Simulation summary

compound, symmetry, system, method, remark, surface energy γ [J/m2], experimental value
NiCu2(100) surface, C2/m, 15.2 Å film, EAM (force field), -, 2.59, -
LaCo2Ge2, I4/mmm, "(101) surface, 3.8 Å film", revPBE, -, 1.31, -
Ba2SrPt3Sb3(10-10) surface, R32, 6.8 Å film, PET-OMat-S (machine-learned potential), -, 0.59, -
Pt2Mo-type VNi2(001) surface, Immm, 15.0 Å film, PBE, doubtful: it includes the strain energy of another functional's geometry, 2.67, -
Ga2AlP3(010) surface, Imm2, 17.5 Å film, PBE+D3(BJ), doubtful: it includes the strain energy of another functional's geometry, 0.98, -
beta-Sn(110) surface, I41/amd, 4.2 Å film, WC, doubtful: it includes the strain energy of another functional's geometry, 0.56, "Sn (I41/amd): mean surface energy = 0.685 J/m² (solid-vapour, at the melting point)"
rock-salt MgO(110) surface, -, 22.5 Å film, PBE, -, 2.14, MgO (Fm-3m): mean surface energy = 1 J/m² (298 K)
wurtzite ZnS(11-20) surface, -, 7.7 Å film, PET-OMat-S+D3(BJ) (machine-learned potential), -, 0.62, -
wurtzite-derived MgGeN2(100) surface, -, 8.2 Å film, LDA, -, 1.92, -
cubic ZrC(001) surface, -, 9.4 Å film, LDA, doubtful: it includes the strain energy of another functional's geometry, 2.06, ZrC (Fm-3m): mean surface energy = 0.9 J/m²
L10 NiCu, P4/mmm, "(110) surface, 3.5 Å film", PBEsol, -, 2.24, -
Na3In2CoO6(010) surface, C2/m, 4.7 Å film, PBEsol, -, 1.32, -
ZrTiNbN3, Imm2, "(010) surface, 8.8 Å film", MACE-MPA-0 (machine-learned potential), -, 1.23, -
wolframite-type ScTaO4(001) surface, -, 7.7 Å film, LDA, doubtful: it includes the strain energy of another functional's geometry, 1.71, -
GaAl3O6(11-20) surface, R-3, 7.3 Å film, PET-MAD-S 1.6 (machine-learned potential), -, 1.65, -
half-Heusler ScAuSn(110) surface, -, 4.5 Å film, PET-MAD-S 1.6 (machine-learned potential), -, 1.30, -
AgCuNiSn(100) surface, Pmn21, 4.3 Å film, PBEsol, -, 1.11, -
Ta2NbC3(001) surface, Immm, 14.2 Å film, LDA, doubtful: it includes the strain energy of another functional's geometry, 4.02, -
chalcopyrite AgGaSe2(110) surface, -, 4.3 Å film, PBEsol+D3(BJ), doubtful: it includes the strain energy of another functional's geometry, 0.52, -
NbMoN2(11-20) surface, P-6m2, 5.9 Å film, PBEsol, -, 2.03, -
GeSiO4, P21/c, "(010) surface, 8.6 Å film", PET-OMAD-S (machine-learned potential), -, 1.13, -
CaF2-type CoSi2(111) surface, -, 18.6 Å film, vdW-DF, doubtful: it includes the strain energy of another functional's geometry, 1.34, -
HfTaC2, P4/mmm, "(110) surface, 4.6 Å film", PBE, -, 1.77, -
In3Ga2PAs4, R3m, "(11-20) surface, 6.3 Å film", PET-OMat-S (machine-learned potential), -, 0.51, -
AlB2N3, I-4m2, "(100) surface, 5.4 Å film", PBEsol+D3, doubtful: it includes the strain energy of another functional's geometry, 1.78, -
HfTiO4(010) surface, P21/c, 9.5 Å film, WC, doubtful: it includes the strain energy of another functional's geometry, 1.13, -
Au(111) surface, Fm-3m, 7.1 Å film, revPBE, -, 0.89, Au (Fm-3m): mean surface energy = 1.4 J/m² (solid-vapor)
CoPtGeSi(100) surface, Pmn21, 7.0 Å film, PBEsol, -, 1.98, -
GeZrO4(100) surface, Cmmm, 13.1 Å film, MACE-MPA-0+D3(BJ) (machine-learned potential), -, 1.00, -
FeCoNi2, Pmmm, "(110) surface, 6.0 Å film", PW91, doubtful: it includes the strain energy of another functional's geometry, 2.29, -
K2Na3Cl5, I4/mmm, "(100) surface, 4.2 Å film", PET-OMAD-S (machine-learned potential), -, 0.23, -
Ga2Al3As5(11-20) surface, R3m, 8.1 Å film, LAK, doubtful: it includes the strain energy of another functional's geometry, 0.81, -